## Nb3CoC4 in Pm-3m
PET-OMat-S (machine-learned potential) results
remark: doubtful: the cell and its end members may not have kept one structure
enthalpy of mixing ΔH_mix from the Fm-3m end members NbC and CoC: 71.52 meV atom⁻¹